With GW (G₀W₀@r2SCAN), we obtain for AlCl3 (aluminum chloride) in P21/c (under an applied pressure of 8 GPa) a computed band gap of 6.53 eV.

With vdW-DF2, we obtain for FePt<sub>4</sub>Ni<sub>4</sub> in I4/mmm (-2.4% [100] uniaxial strain, lateral dimensions fixed) a computed band gap of 0.00 eV.